Relaxed structures from a DFT study of Sr on Hf's site next to Ti on Hf's site in HfO2 (P21/c)

They can include metastable forms and reference structures, such as a clean host or a free molecule. Learned potentials proposed many of the starting structures, and made any amorphous part.

A periodic cell (Hf46O96SrTi, charge -2), relaxed in HSE06:
144
Lattice="-4.2463 10.3485 -5.2284 4.2463 10.3485 5.2284 11.134 -5.1742 -5.2284" pbc="T T T"
Hf 7.795 7.571 -8.922
O 6.132 6.509 -8.078
O 6.555 3.744 -7.895
O 6.684 9.127 -7.742
O 8.562 1.682 -7.086
O 8.561 7.088 -7.101
O 3.396 6.886 -7.042
Hf 5.074 2.788 -6.763
Hf 5.159 7.936 -6.749
Hf -0.015 7.977 -6.75
Sr 7.446 5.251 -6.367
Hf 7.332 0.191 -6.324
Hf 2.207 5.391 -6.315
Hf 2.222 10.551 -6.298
Hf 7.353 10.577 -6.331
O 9.101 9.539 -6.052
O 9.055 -0.882 -6.021
O 9.426 4.015 -5.954
O 3.899 4.298 -6.034
O 3.934 9.444 -6.017
O -1.191 9.462 -6.003
O 10.923 -3.833 -5.382
O 5.754 1.26 -5.37
O 10.89 1.457 -5.415
O 0.628 6.512 -5.352
O 5.766 11.673 -5.357
O 10.903 6.525 -5.336
O 0.643 11.674 -5.333
O 10.899 11.693 -5.345
O 5.662 6.568 -5.239
O 6.097 3.701 -5.06
O 1.115 9.018 -5.086
O 6.292 9.031 -5.129
O 8.079 0.892 -4.457
O 2.915 6.027 -4.416
O -2.176 11.198 -4.403
O 2.968 11.214 -4.43
O 8.091 11.245 -4.436
O 8.201 6.069 -4.265
Hf 4.678 4.97 -4.151
Hf 4.689 10.103 -4.156
Hf 9.791 -0.196 -4.141
Hf 9.864 4.93 -4.081
Hf -0.461 10.112 -4.106
Hf 9.792 10.119 -4.145
Hf 9.794 15.307 -4.142
Hf 6.882 2.357 -3.697
Hf 12.047 2.413 -3.714
Hf 1.758 7.542 -3.682
Hf 6.922 7.491 -3.719
Hf 12.044 7.547 -3.706
Hf 1.77 12.704 -3.697
Hf 6.877 12.719 -3.709
Hf 11.985 12.706 -3.734
O -1.591 13.845 -3.484
O 8.591 -1.658 -3.4
O 3.484 3.463 -3.4
O 8.6 3.456 -3.398
O -1.668 8.614 -3.385
O 3.481 8.637 -3.41
O 8.617 8.656 -3.4
O 3.487 13.793 -3.427
O 8.501 13.871 -3.4
O 10.462 1.276 -2.752
O 0.201 6.405 -2.751
O 5.322 1.251 -2.726
O 5.332 6.412 -2.689
O 10.506 6.426 -2.697
O 10.464 11.542 -2.727
O 0.203 11.579 -2.725
O 5.314 11.591 -2.738
O 5.327 16.781 -2.728
O 5.799 -1.256 -2.487
O 0.689 3.915 -2.496
O 5.808 3.916 -2.478
O 5.805 9.087 -2.511
O 10.944 9.061 -2.49
O 0.708 14.278 -2.515
O 5.773 14.264 -2.489
O 10.907 3.909 -2.435
O 0.615 9.024 -2.449
O 2.528 1.713 -1.804
O 7.641 1.687 -1.806
O 12.778 1.74 -1.816
O 2.526 6.895 -1.818
O 7.623 6.915 -1.765
O 12.805 6.87 -1.822
O 2.507 12.047 -1.826
O 7.628 12.035 -1.83
O 2.519 17.237 -1.815
Ti -0.999 7.879 -1.65
Hf -0.877 2.81 -1.526
Hf 4.231 2.82 -1.519
Hf 9.343 2.798 -1.519
Hf 4.244 7.98 -1.536
Hf 9.355 7.969 -1.525
Hf 4.215 13.129 -1.533
Hf -0.882 13.171 -1.55
Hf 1.342 0.219 -1.087
Hf 1.31 5.431 -1.096
Hf 6.456 5.392 -1.081
Hf 11.589 5.402 -1.07
Hf 1.303 10.518 -1.058
Hf 6.457 10.546 -1.096
Hf 1.336 15.734 -1.089
O 3.055 4.337 -0.826
O 8.168 4.3 -0.793
O 13.299 4.297 -0.792
O 3.079 9.487 -0.809
O 8.177 9.465 -0.791
O 3.05 14.639 -0.813
O 4.893 6.525 -0.105
O 10 6.502 -0.107
O 4.913 11.678 -0.128
O 5.361 3.845 0.114
O 10.467 3.843 0.129
O 0.232 3.894 0.11
O 5.383 9.02 0.108
O 10.497 9.004 0.115
O 0.255 14.211 0.127
O 5.355 14.184 0.116
O 0.256 19.377 0.072
O 0.5 9.189 0.343
O 7.191 6.037 0.821
O 2.069 6.077 0.781
O 12.321 6.072 0.787
O 7.21 11.222 0.798
O 2.155 11.304 0.773
O 2.086 16.391 0.778
Hf 3.8 4.984 1.066
Hf 8.913 4.957 1.097
Hf 8.924 10.135 1.083
Hf 3.808 10.15 1.073
Hf 3.796 15.303 1.079
Hf 6.022 7.554 1.53
Hf 11.158 7.554 1.543
Hf 6.033 12.729 1.528
O 2.671 8.641 1.829
O 7.741 8.634 1.818
O 2.61 13.836 1.83
O 4.452 6.44 2.504
O 4.468 11.612 2.485
O 4.963 9.105 2.72
Hf 3.368 7.991 3.694

A periodic cell (Hf46O96SrTi, charge -3, net moment 1 μB), relaxed in HSE06:
144
Lattice="-4.2463 10.3485 -5.2284 4.2463 10.3485 5.2284 11.134 -5.1742 -5.2284" pbc="T T T"
Hf 7.796 7.567 -8.921
O 6.125 6.512 -8.084
O 6.545 3.751 -7.901
O 6.683 9.133 -7.744
O 8.492 1.655 -7.094
O 8.549 7.104 -7.091
O 3.39 6.889 -7.037
Hf 5.076 2.781 -6.769
Hf 5.154 7.941 -6.757
Hf -0.011 7.98 -6.753
Sr 7.428 5.259 -6.365
Hf 7.338 0.204 -6.332
Hf 2.206 5.392 -6.31
Hf 2.217 10.55 -6.301
Hf 7.347 10.577 -6.323
O 9.099 9.545 -6.052
O 9.055 -0.896 -6.013
O 9.424 4.161 -5.955
O 3.898 4.302 -6.039
O -1.175 9.486 -6.032
O 3.937 9.454 -6.023
O 10.914 -3.844 -5.384
O 5.75 1.257 -5.365
O 0.625 6.512 -5.351
O 10.913 1.358 -5.318
O 10.921 6.54 -5.329
O 0.648 11.681 -5.336
O 5.756 11.676 -5.344
O 10.902 11.695 -5.338
O 5.647 6.576 -5.235
O 6.09 3.697 -5.06
O 1.121 9.012 -5.116
O 6.29 9.034 -5.129
O 8.071 0.875 -4.439
O 2.911 6.02 -4.413
O -2.175 11.21 -4.411
O 2.959 11.202 -4.422
O 8.077 11.242 -4.43
Hf 4.674 4.972 -4.153
O 8.179 6.071 -4.245
Hf 4.686 10.104 -4.155
Hf 9.808 -0.184 -4.147
Hf 9.844 4.918 -4.122
Hf -0.458 10.108 -4.109
Hf 9.791 10.124 -4.143
Hf 9.791 15.304 -4.149
Hf 6.881 2.352 -3.699
Hf 12.043 2.395 -3.711
Hf 6.914 7.496 -3.714
Hf 12.041 7.544 -3.706
Hf 1.753 7.552 -3.679
Hf 1.766 12.701 -3.695
Hf 6.87 12.719 -3.705
Hf 12.003 12.706 -3.707
O -1.59 13.847 -3.481
O 8.59 -1.671 -3.402
O 8.595 3.444 -3.397
O 3.484 3.46 -3.403
O -1.666 8.628 -3.448
O 3.502 8.615 -3.423
O 8.614 8.656 -3.401
O 3.489 13.786 -3.431
O 8.493 13.87 -3.404
O 5.318 1.249 -2.727
O 10.451 1.277 -2.716
O 0.209 6.401 -2.747
O 5.331 6.41 -2.686
O 10.505 6.436 -2.699
O 10.406 11.545 -2.73
O 0.188 11.6 -2.726
O 5.306 11.589 -2.733
O 5.326 16.781 -2.729
O 5.802 -1.253 -2.496
O 0.689 3.914 -2.491
O 5.806 3.917 -2.478
O 0.709 9.081 -2.515
O 5.806 9.091 -2.508
O 10.947 9.067 -2.496
O 0.713 14.28 -2.512
O 5.768 14.265 -2.488
O 10.906 3.908 -2.448
O 2.523 1.722 -1.802
O 7.631 1.698 -1.795
O 12.781 1.734 -1.81
O 2.525 6.9 -1.812
O 7.615 6.927 -1.752
O 12.806 6.864 -1.823
O 2.503 12.048 -1.822
O 7.612 12.047 -1.819
O 2.52 17.243 -1.809
Ti -0.967 7.918 -1.647
Hf -0.879 2.808 -1.522
Hf 4.23 2.822 -1.519
Hf 9.344 2.798 -1.522
Hf 4.242 7.978 -1.535
Hf 9.359 7.967 -1.528
Hf 4.21 13.129 -1.53
Hf -0.883 13.17 -1.547
Hf 1.341 0.217 -1.086
Hf 1.305 5.437 -1.079
Hf 6.457 5.392 -1.081
Hf 11.581 5.4 -1.083
Hf 1.295 10.509 -1.065
Hf 6.453 10.547 -1.091
Hf 1.336 15.737 -1.082
O 3.06 4.336 -0.822
O 8.169 4.306 -0.796
O 13.29 4.291 -0.796
O 3.092 9.497 -0.816
O 8.177 9.474 -0.799
O 3.053 14.642 -0.815
O 4.9 6.525 -0.104
O 9.993 6.49 -0.112
O 4.91 11.682 -0.124
O 5.369 3.845 0.114
O 10.465 3.839 0.125
O 0.243 3.865 0.11
O 5.386 9.019 0.111
O 10.48 8.984 0.116
O 0.255 14.217 0.127
O 5.355 14.185 0.119
O 0.25 19.382 0.065
O 0.513 9.15 0.319
O 7.188 6.029 0.83
O 2.11 6.086 0.787
O 12.313 6.065 0.782
O 7.205 11.217 0.805
O 2.152 11.293 0.781
O 2.088 16.382 0.778
Hf 3.809 4.981 1.071
Hf 8.913 4.957 1.096
Hf 3.802 10.146 1.075
Hf 8.926 10.131 1.078
Hf 3.799 15.307 1.088
Hf 6.022 7.554 1.532
Hf 11.162 7.554 1.538
Hf 6.03 12.729 1.532
O 2.675 8.635 1.83
O 7.746 8.624 1.807
O 2.614 13.831 1.829
O 4.458 6.438 2.51
O 4.469 11.606 2.486
O 4.967 9.101 2.72
Hf 3.37 7.989 3.698

A periodic cell (Hf46O96SrTi, charge -2), relaxed in DD-r2SCAN (22% exact exchange):
144
Lattice="-4.2408 10.328 -5.2028 4.2408 10.328 5.2028 11.0645 -5.164 -5.2028" pbc="T T T"
Hf 7.727 7.56 -8.878
O 6.069 6.494 -8.033
O 6.503 3.739 -7.859
O 6.631 9.113 -7.712
O 8.486 1.699 -7.032
O 3.343 6.892 -6.99
O 8.471 7.111 -7.037
Hf 5.031 2.778 -6.729
Hf 5.113 7.918 -6.717
Hf -0.035 7.957 -6.716
Hf 7.274 0.188 -6.292
Sr 7.391 5.242 -6.34
Hf 2.175 5.376 -6.283
Hf 2.187 10.525 -6.266
Hf 7.296 10.551 -6.299
O 9.006 -0.86 -6.01
O 3.875 4.308 -6.022
O 3.907 9.445 -6.003
O -1.19 9.465 -5.991
O 9.057 9.547 -6.044
O 9.373 4.031 -5.942
O 10.809 1.45 -5.379
O 10.845 -3.826 -5.349
O 5.702 1.259 -5.337
O 0.601 6.5 -5.318
O 10.824 6.51 -5.303
O 0.613 11.652 -5.299
O 5.713 11.65 -5.323
O 10.823 11.671 -5.312
O 5.611 6.557 -5.211
O 1.099 8.996 -5.067
O 6.25 9.011 -5.109
O 6.056 3.691 -5.039
O 8.011 0.871 -4.417
O 2.873 5.994 -4.375
O -2.199 11.15 -4.355
O 2.922 11.169 -4.388
O 8.02 11.199 -4.395
O 8.127 6.031 -4.219
Hf 9.732 -0.191 -4.122
Hf 9.801 4.919 -4.063
Hf 4.643 4.961 -4.13
Hf -0.472 10.094 -4.085
Hf 4.653 10.086 -4.134
Hf 9.732 10.103 -4.124
Hf 9.733 15.279 -4.121
Hf 6.834 2.355 -3.677
Hf 11.973 2.408 -3.692
Hf 1.736 7.529 -3.663
Hf 6.872 7.48 -3.701
Hf 11.969 7.534 -3.686
Hf 1.746 12.682 -3.678
Hf 6.827 12.695 -3.689
Hf 11.915 12.683 -3.715
O -1.574 13.782 -3.491
O 8.548 -1.672 -3.401
O 3.468 3.435 -3.399
O 8.559 3.427 -3.395
O -1.653 8.573 -3.386
O 3.466 8.598 -3.409
O 8.577 8.616 -3.404
O 3.473 13.744 -3.428
O 8.461 13.821 -3.403
O 5.278 1.246 -2.706
O 10.393 1.272 -2.73
O 0.182 6.391 -2.728
O 5.289 6.397 -2.672
O 10.437 6.41 -2.679
O 10.395 11.519 -2.708
O 0.184 11.553 -2.704
O 5.27 11.564 -2.718
O 5.284 16.745 -2.707
O 5.767 -1.252 -2.479
O 0.683 3.91 -2.489
O 5.776 3.909 -2.47
O 10.887 9.046 -2.483
O 5.775 9.069 -2.504
O 5.742 14.237 -2.481
O 0.7 14.252 -2.506
O 10.851 3.902 -2.43
O 0.613 9.008 -2.443
O 2.491 1.731 -1.772
O 7.58 1.704 -1.776
O 12.693 1.758 -1.786
O 2.492 6.9 -1.789
O 12.72 6.877 -1.793
O 2.472 12.044 -1.797
O 7.567 12.032 -1.801
O 2.484 17.223 -1.786
O 7.562 6.924 -1.736
Ti -0.995 7.861 -1.637
Hf -0.879 2.8 -1.518
Hf 4.205 2.81 -1.509
Hf 9.292 2.788 -1.51
Hf 9.304 7.949 -1.517
Hf 4.218 7.959 -1.527
Hf -0.883 13.139 -1.539
Hf 4.19 13.099 -1.524
Hf 1.328 0.214 -1.08
Hf 1.299 5.414 -1.09
Hf 6.418 5.377 -1.077
Hf 11.524 5.387 -1.064
Hf 1.291 10.493 -1.055
Hf 6.418 10.522 -1.09
Hf 1.322 15.699 -1.084
O 3.05 4.349 -0.839
O 8.138 4.312 -0.806
O 13.245 4.309 -0.807
O 3.074 9.488 -0.823
O 8.147 9.467 -0.806
O 3.046 14.631 -0.827
O 4.86 6.511 -0.099
O 9.941 6.491 -0.1
O 4.879 11.656 -0.121
O 5.34 3.834 0.109
O 10.42 3.833 0.123
O 0.236 3.879 0.105
O 5.36 8.998 0.103
O 10.45 8.983 0.109
O 0.258 14.177 0.121
O 5.333 14.153 0.111
O 0.259 19.333 0.067
O 0.499 9.155 0.328
O 2.042 6.037 0.8
O 7.141 6.003 0.837
O 12.246 6.039 0.802
O 7.159 11.178 0.815
O 2.129 11.259 0.788
O 2.06 16.335 0.794
Hf 3.783 4.974 1.064
Hf 8.871 4.95 1.093
Hf 3.791 10.131 1.069
Hf 8.882 10.117 1.079
Hf 3.78 15.275 1.076
Hf 5.992 7.54 1.522
Hf 11.104 7.542 1.535
Hf 6.003 12.705 1.521
O 2.674 8.6 1.801
O 7.721 8.594 1.791
O 2.615 13.787 1.804
O 4.428 6.423 2.498
O 4.444 11.586 2.479
O 4.95 9.089 2.703
Hf 3.361 7.97 3.677

A periodic cell (Hf46O96SrTi, charge -3, net moment 1 μB), relaxed in DD-r2SCAN (22% exact exchange):
144
Lattice="-4.2408 10.328 -5.2028 4.2408 10.328 5.2028 11.0645 -5.164 -5.2028" pbc="T T T"
Hf 7.729 7.556 -8.877
O 6.063 6.498 -8.039
O 6.492 3.746 -7.866
O 6.63 9.12 -7.714
O 8.414 1.682 -7.031
O 3.336 6.896 -6.986
O 8.459 7.128 -7.026
Hf 5.033 2.772 -6.735
Hf 5.108 7.923 -6.725
Hf -0.031 7.961 -6.719
Hf 7.28 0.202 -6.3
Sr 7.373 5.249 -6.339
Hf 2.174 5.378 -6.28
Hf 2.183 10.527 -6.271
Hf 7.29 10.552 -6.292
O 9.007 -0.871 -6.005
O 9.395 4.21 -5.967
O 3.875 4.314 -6.028
O -1.174 9.49 -6.021
O 3.91 9.456 -6.012
O 9.055 9.555 -6.044
O 10.836 -3.835 -5.351
O 5.699 1.258 -5.333
O 10.835 1.353 -5.288
O 0.599 6.501 -5.319
O 10.846 6.532 -5.294
O 0.619 11.659 -5.303
O 5.703 11.655 -5.314
O 10.827 11.675 -5.306
O 5.597 6.567 -5.208
O 1.104 8.991 -5.096
O 6.247 9.014 -5.11
O 6.049 3.688 -5.04
O 8.001 0.851 -4.397
O 2.87 5.988 -4.373
O -2.197 11.164 -4.363
O 2.914 11.159 -4.382
O 8.007 11.196 -4.389
O 8.103 6.031 -4.198
Hf 9.747 -0.181 -4.127
Hf 9.783 4.913 -4.106
Hf 4.64 4.964 -4.133
Hf -0.468 10.091 -4.087
Hf 4.649 10.087 -4.134
Hf 9.732 10.109 -4.123
Hf 9.731 15.276 -4.129
Hf 6.833 2.351 -3.681
Hf 11.97 2.39 -3.691
Hf 1.731 7.54 -3.661
Hf 6.864 7.486 -3.697
Hf 11.968 7.534 -3.687
Hf 1.742 12.68 -3.677
Hf 6.82 12.696 -3.687
Hf 11.936 12.686 -3.688
O -1.65 8.587 -3.452
O -1.572 13.785 -3.488
O 8.548 -1.687 -3.405
O 3.469 3.432 -3.403
O 8.56 3.412 -3.408
O 3.487 8.578 -3.423
O 8.575 8.616 -3.406
O 3.475 13.737 -3.433
O 8.453 13.82 -3.408
O 5.275 1.245 -2.707
O 10.384 1.271 -2.697
O 0.193 6.389 -2.726
O 5.288 6.396 -2.669
O 10.436 6.421 -2.683
O 10.341 11.522 -2.71
O 0.17 11.574 -2.705
O 5.263 11.563 -2.714
O 5.283 16.745 -2.71
O 5.77 -1.249 -2.49
O 0.684 3.909 -2.484
O 5.775 3.911 -2.472
O 0.709 9.066 -2.508
O 5.775 9.074 -2.502
O 10.89 9.053 -2.49
O 5.737 14.239 -2.482
O 0.706 14.254 -2.504
O 10.852 3.902 -2.443
O 2.487 1.741 -1.772
O 7.571 1.718 -1.767
O 12.695 1.753 -1.779
O 2.493 6.905 -1.784
O 12.72 6.874 -1.794
O 2.469 12.045 -1.794
O 7.551 12.045 -1.791
O 2.484 17.231 -1.78
O 7.554 6.938 -1.723
Ti -0.958 7.903 -1.629
Hf -0.879 2.798 -1.514
Hf 4.204 2.813 -1.51
Hf 9.294 2.79 -1.516
Hf 9.308 7.949 -1.522
Hf 4.216 7.959 -1.526
Hf -0.885 13.14 -1.536
Hf 4.185 13.1 -1.522
Hf 1.328 0.213 -1.079
Hf 1.294 5.421 -1.074
Hf 6.419 5.379 -1.079
Hf 11.517 5.385 -1.078
Hf 1.281 10.486 -1.062
Hf 6.415 10.523 -1.087
Hf 1.323 15.703 -1.077
O 3.057 4.348 -0.836
O 8.141 4.321 -0.814
O 13.237 4.305 -0.813
O 3.085 9.499 -0.83
O 8.147 9.477 -0.814
O 3.05 14.635 -0.83
O 4.866 6.513 -0.098
O 9.935 6.481 -0.107
O 4.877 11.66 -0.117
O 5.349 3.834 0.108
O 10.418 3.831 0.118
O 0.246 3.852 0.105
O 5.363 8.998 0.105
O 10.434 8.965 0.109
O 0.258 14.186 0.12
O 5.334 14.154 0.113
O 0.254 19.34 0.061
O 0.512 9.114 0.303
O 2.083 6.045 0.807
O 7.138 5.995 0.844
O 12.238 6.031 0.797
O 2.126 11.248 0.798
O 7.154 11.173 0.821
O 2.062 16.325 0.796
Hf 3.794 4.971 1.068
Hf 8.872 4.95 1.091
Hf 3.785 10.127 1.071
Hf 8.885 10.113 1.074
Hf 3.784 15.281 1.084
Hf 5.993 7.541 1.524
Hf 11.107 7.541 1.529
Hf 6 12.706 1.524
O 2.679 8.594 1.802
O 7.726 8.584 1.779
O 2.622 13.781 1.801
O 4.435 6.422 2.503
O 4.446 11.581 2.48
O 4.954 9.086 2.702
Hf 3.364 7.97 3.681

A periodic cell (Hf46O96SrTi, charge -2), relaxed in r2SCAN:
144
Lattice="-4.2421 10.3633 -5.2226 4.2421 10.3633 5.2226 11.0983 -5.1817 -5.2226" pbc="T T T"
Hf 7.758 7.581 -8.913
O 6.091 6.515 -8.065
O 6.533 3.75 -7.886
O 6.662 9.144 -7.738
O 8.516 1.705 -7.056
O 8.504 7.136 -7.064
O 3.363 6.916 -7.014
Hf 5.054 2.791 -6.754
Hf 5.137 7.95 -6.74
Hf -0.023 7.989 -6.74
Sr 7.409 5.267 -6.361
Hf 7.299 0.194 -6.319
Hf 2.189 5.4 -6.309
Hf 2.201 10.567 -6.292
Hf 7.321 10.592 -6.325
O 9.085 9.58 -6.069
O 9.036 -0.862 -6.035
O 9.393 4.058 -5.962
O 3.894 4.325 -6.049
O -1.184 9.499 -6.018
O 3.925 9.478 -6.029
O 10.875 -3.839 -5.371
O 5.721 1.264 -5.359
O 10.84 1.449 -5.398
O 0.608 6.523 -5.341
O 10.854 6.532 -5.325
O 0.621 11.693 -5.322
O 5.731 11.691 -5.346
O 10.853 11.712 -5.334
O 5.626 6.581 -5.231
O 6.081 3.704 -5.056
O 1.114 9.026 -5.085
O 6.277 9.041 -5.126
O 8.039 0.874 -4.432
O 2.889 6.014 -4.39
O -2.195 11.189 -4.37
O 2.937 11.206 -4.401
O 8.047 11.237 -4.41
O 8.152 6.053 -4.232
Hf 9.763 -0.198 -4.135
Hf 9.83 4.934 -4.076
Hf 4.661 4.974 -4.142
Hf -0.464 10.124 -4.1
Hf 4.672 10.115 -4.149
Hf 9.762 10.132 -4.139
Hf 9.764 15.326 -4.136
Hf 6.854 2.357 -3.693
Hf 12.006 2.41 -3.709
Hf 1.744 7.55 -3.68
Hf 6.89 7.502 -3.714
Hf 12.001 7.555 -3.702
Hf 1.755 12.72 -3.693
Hf 6.847 12.733 -3.706
Hf 11.948 12.723 -3.73
O -1.574 13.83 -3.507
O 8.571 -1.68 -3.418
O 3.479 3.446 -3.415
O 8.583 3.439 -3.411
O -1.653 8.604 -3.405
O 3.479 8.626 -3.425
O 8.601 8.646 -3.418
O 3.485 13.79 -3.444
O 8.484 13.868 -3.42
O 5.291 1.25 -2.718
O 10.418 1.276 -2.743
O 0.189 6.409 -2.741
O 5.301 6.419 -2.683
O 10.462 6.433 -2.691
O 0.185 11.593 -2.716
O 5.282 11.602 -2.73
O 10.419 11.557 -2.72
O 5.297 16.802 -2.72
O 5.788 -1.255 -2.487
O 0.693 3.922 -2.496
O 5.796 3.924 -2.478
O 0.624 9.043 -2.454
O 5.796 9.101 -2.511
O 10.921 9.078 -2.491
O 0.71 14.302 -2.514
O 5.763 14.287 -2.489
O 10.885 3.917 -2.44
O 2.502 1.737 -1.777
O 7.602 1.711 -1.78
O 12.726 1.764 -1.791
O 2.502 6.925 -1.793
O 12.753 6.902 -1.797
O 2.482 12.086 -1.8
O 7.588 12.074 -1.805
O 2.494 17.283 -1.79
O 7.584 6.947 -1.74
Ti -0.988 7.895 -1.633
Hf -0.876 2.814 -1.522
Hf 4.219 2.825 -1.514
Hf 9.318 2.803 -1.515
Hf 4.231 7.992 -1.531
Hf 9.329 7.982 -1.52
Hf 4.203 13.149 -1.528
Hf -0.881 13.188 -1.544
Hf 1.331 0.22 -1.086
Hf 1.303 5.435 -1.096
Hf 6.433 5.4 -1.081
Hf 11.551 5.411 -1.07
Hf 1.293 10.532 -1.061
Hf 6.432 10.562 -1.096
Hf 1.326 15.757 -1.089
O 8.156 4.327 -0.812
O 13.275 4.325 -0.813
O 3.058 4.363 -0.845
O 3.08 9.522 -0.829
O 8.164 9.5 -0.811
O 3.053 14.682 -0.833
O 4.868 6.534 -0.101
O 9.96 6.514 -0.102
O 4.886 11.697 -0.123
O 5.356 3.847 0.112
O 10.447 3.845 0.124
O 0.241 3.89 0.108
O 5.376 9.028 0.106
O 10.477 9.014 0.111
O 0.261 14.225 0.123
O 5.35 14.2 0.113
O 0.263 19.4 0.07
O 0.497 9.176 0.319
O 7.157 6.023 0.843
O 2.048 6.058 0.805
O 12.273 6.058 0.808
O 7.175 11.216 0.821
O 2.13 11.292 0.797
O 2.066 16.389 0.8
Hf 3.793 4.987 1.07
Hf 8.892 4.962 1.099
Hf 8.902 10.147 1.085
Hf 3.8 10.161 1.076
Hf 3.789 15.323 1.082
Hf 6.002 7.561 1.527
Hf 11.124 7.563 1.539
Hf 6.013 12.744 1.526
O 2.676 8.629 1.806
O 7.734 8.622 1.794
O 2.618 13.831 1.807
O 4.431 6.445 2.506
O 4.446 11.624 2.487
O 4.96 9.121 2.715
Hf 3.364 8.002 3.693

A periodic cell (Hf46O96SrTi, charge -3, net moment 1 μB), relaxed in r2SCAN:
144
Lattice="-4.2421 10.3633 -5.2226 4.2421 10.3633 5.2226 11.0983 -5.1817 -5.2226" pbc="T T T"
Hf 7.759 7.577 -8.913
O 6.085 6.519 -8.071
O 6.524 3.757 -7.892
O 6.661 9.151 -7.741
O 8.459 1.686 -7.054
O 8.493 7.152 -7.053
O 3.357 6.92 -7.01
Hf 5.056 2.785 -6.759
Hf -0.019 7.993 -6.744
Hf 5.131 7.955 -6.749
Sr 7.392 5.274 -6.361
Hf 7.308 0.208 -6.326
Hf 2.188 5.401 -6.306
Hf 2.196 10.569 -6.297
Hf 7.316 10.593 -6.317
O 3.895 4.33 -6.054
O 9.084 9.588 -6.068
O 9.035 -0.877 -6.029
O 9.421 4.232 -5.993
O -1.17 9.521 -6.045
O 3.927 9.49 -6.038
O 10.866 -3.848 -5.373
O 5.717 1.263 -5.355
O 10.857 1.352 -5.309
O 0.606 6.524 -5.343
O 10.875 6.553 -5.316
O 0.625 11.701 -5.325
O 5.722 11.696 -5.336
O 10.858 11.716 -5.327
O 5.613 6.591 -5.228
O 6.074 3.701 -5.056
O 1.12 9.022 -5.115
O 6.274 9.044 -5.127
O 8.028 0.853 -4.412
O 2.886 6.008 -4.389
O -2.194 11.2 -4.377
O 2.93 11.198 -4.397
O 8.035 11.235 -4.403
O 8.13 6.053 -4.213
Hf 9.779 -0.187 -4.14
Hf 9.813 4.928 -4.118
Hf 4.657 4.977 -4.145
Hf -0.46 10.121 -4.102
Hf 4.668 10.117 -4.149
Hf 9.763 10.139 -4.137
Hf 9.762 15.324 -4.143
Hf 6.853 2.352 -3.696
Hf 12 2.392 -3.707
Hf 6.883 7.508 -3.71
Hf 1.739 7.56 -3.679
Hf 12 7.555 -3.702
Hf 1.751 12.719 -3.692
Hf 6.84 12.735 -3.703
Hf 11.972 12.725 -3.701
O -1.644 8.613 -3.464
O -1.573 13.834 -3.503
O 8.571 -1.694 -3.42
O 3.479 3.445 -3.418
O 8.583 3.425 -3.425
O 3.499 8.608 -3.439
O 8.599 8.646 -3.421
O 3.487 13.784 -3.449
O 8.477 13.866 -3.424
O 5.288 1.249 -2.719
O 10.408 1.276 -2.71
O 0.196 6.409 -2.742
O 5.301 6.418 -2.681
O 10.46 6.443 -2.696
O 0.172 11.612 -2.716
O 5.275 11.601 -2.726
O 10.371 11.56 -2.721
O 5.296 16.801 -2.723
O 5.79 -1.252 -2.498
O 0.692 3.923 -2.491
O 5.794 3.926 -2.479
O 10.885 3.918 -2.454
O 0.715 9.096 -2.517
O 5.797 9.106 -2.509
O 10.924 9.084 -2.496
O 0.715 14.304 -2.512
O 5.759 14.288 -2.49
O 2.497 1.746 -1.776
O 7.593 1.725 -1.772
O 12.728 1.76 -1.784
O 2.504 6.929 -1.791
O 12.754 6.897 -1.798
O 2.479 12.086 -1.797
O 7.574 12.085 -1.797
O 2.495 17.29 -1.785
O 7.577 6.961 -1.729
Ti -0.949 7.943 -1.627
Hf -0.876 2.812 -1.518
Hf 4.216 2.829 -1.514
Hf 9.32 2.805 -1.521
Hf 4.229 7.992 -1.531
Hf 9.333 7.982 -1.525
Hf 4.199 13.15 -1.526
Hf -0.882 13.189 -1.541
Hf 1.331 0.218 -1.085
Hf 1.294 5.447 -1.082
Hf 6.434 5.402 -1.083
Hf 11.545 5.409 -1.084
Hf 1.283 10.525 -1.068
Hf 6.428 10.564 -1.092
Hf 1.326 15.761 -1.083
O 8.159 4.336 -0.82
O 13.268 4.32 -0.817
O 3.062 4.363 -0.841
O 3.091 9.531 -0.835
O 8.164 9.51 -0.819
O 3.056 14.686 -0.836
O 4.874 6.537 -0.1
O 9.955 6.503 -0.11
O 4.883 11.701 -0.12
O 5.364 3.847 0.111
O 10.445 3.843 0.119
O 0.251 3.864 0.108
O 5.378 9.028 0.108
O 10.461 8.996 0.111
O 0.262 14.234 0.123
O 5.35 14.201 0.115
O 0.26 19.406 0.065
O 0.509 9.133 0.293
O 7.155 6.016 0.849
O 2.087 6.069 0.809
O 12.266 6.05 0.802
O 7.171 11.212 0.826
O 2.126 11.279 0.806
O 2.068 16.38 0.802
Hf 3.801 4.984 1.072
Hf 8.892 4.963 1.096
Hf 8.905 10.144 1.08
Hf 3.794 10.156 1.077
Hf 3.793 15.327 1.09
Hf 6.003 7.562 1.528
Hf 11.128 7.562 1.532
Hf 6.01 12.744 1.529
O 2.679 8.624 1.808
O 7.738 8.615 1.784
O 2.624 13.826 1.804
O 4.437 6.444 2.511
O 4.448 11.619 2.488
O 4.964 9.117 2.714
Hf 3.367 8.001 3.698
